Simulation summary

r2SCAN on r2SCAN+rVV10 geometries gives a Si atom (in SiH2; bonded to 2 H, and to O and Si of the surface) of reacted SiH2 (turned into H3OSi (with OH from the slab, on Si)) on (101) face of alpha-cristobalite SiO2 carrying 4.9 hydroxyls per square nanometre as single silanols (adsorption density 0.61 nm⁻²) (remark: other products may be lower) a ground-state Bader charge of Si of 2.34 e, a Q_Bader of Si (final state, incl. core-hole charge) of 1.29 e and a number of electrons gained by the adsorbate on core-hole formation from Bader analysis, which overestimates the charge transfer of 1.19.